First-principles data

We ran r2SCAN+rVV10 on NaSiSe2 [P2/m] and found that its net spin moment is 0.0 μB/atom.

We ran r2SCAN on Pd₃Pt₃BeTe₂ [P6̄2m, No. 189] and found that its net spin moment is 0.0 μB/atom.

When Ga2SiO5 [Pnma] is calculated with HSE06, the net spin moment is 0.0 μB/atom.

When Bi4Ge3O12 [I-43d] is calculated with PBEsol, the net spin moment is 0.0 μB/atom.

We ran r2SCAN+rVV10 on Sr3P2O [P4/mbm] and found that its net spin moment is 0.0 μB/atom.

We ran r2SCAN on Ba₂YO₃F [P4/nmm, No. 129] and found that its net spin moment is 0.0 μB/atom.

We ran HSE06+D3 on K₇AsS₂ [Cmcm, No. 63] and found that its net spin moment is 0.0 μB/atom.

We ran r2SCAN+rVV10 on KNdCl₄ [P4/nbm, No. 125] (remark: 4f moments left out) and found that its net spin moment is 0.0 μB/atom.

When PtAl₃ [Cmcm, No. 63] is calculated with r2SCAN, the net spin moment is 0.0 μB/atom.

When Tl₂BaTe₂ [R3̄m, No. 166] is calculated with optB86b-vdW, the net spin moment is 0.0 μB/atom.

We ran r2SCAN on Ac₃AsS₃ [R3c, No. 161] and found that its net spin moment is 0.0 μB/atom.

We ran r2SCAN on HfZnGe [I4/mmm, No. 139] and found that its net spin moment is 0.0 μB/atom.

We ran r2SCAN+rVV10 on SmAgTe₂ [P3m1, No. 156] (remark: 4f moments left out) and found that its net spin moment is 0.0 μB/atom.

When chalcopyrite zinc tin arsenide is calculated with HSE06, the net spin moment is 0.0 μB/atom.

We ran r2SCAN on TaWN₃ [R3m, No. 160] and found that its net spin moment is 0.0 μB/atom.

We ran r2SCAN on U₂Tc₃Si₅ [P4/mnc, No. 128] (remark: the magnetic order is undecided) and found that its net spin moment is 0.0 μB/atom.

We ran r2SCAN+U on Rb3Li3Fe2F12 [Ia-3d] (remark: the magnetic order is undecided) and found that its net spin moment is 0.0 μB/atom.

We ran r2SCAN on Ni₅Al₆ [Cmcm, No. 63] and found that its net spin moment is 0.0 μB/atom.

We ran r2SCAN+D4 on Bi₂Se₂S [Pnma, No. 62] and found that its net spin moment is 0.0 μB/atom.

We ran PBEsol on Hf₃Re₃N [Fd3̄m, No. 227] and found that its net spin moment is 0.0 μB/atom.

When LiZn₆RuMo₁₆O₅₆ [P1, No. 1] is calculated with r2SCAN (remark: the magnetic order is undecided), the net spin moment is 0.0 μB/atom.

When Fr₂Sc₄O₇ [P2₁/c, No. 14] is calculated with r2SCAN+rVV10, the net spin moment is 0.0 μB/atom.

We ran r2SCAN on Y₂Zr₄C₃N₃ [P2₁/m, No. 11] and found that its net spin moment is 0.0 μB/atom.

We ran r2SCAN on Li2C2 [Cmce] and found that its net spin moment is 0.0 μB/atom.